DFT results

Task: estimate the r2SCAN+U result for BaMg2(PO4)2 (I4_1/acd).
Answer: bulk modulus 109 GPa

Q: What does DFT (r2SCAN) give for MgTi5N6 (C2/m)?
A: The bulk modulus is 274 GPa.

Q: What does DFT (r2SCAN) give for Sr3Au4Ga4 (Immm)?
A: The bulk modulus is 62 GPa.

Task: estimate the DFT (r2SCAN) result for PuRuB2 (Pnma).
Answer: bulk modulus 195 GPa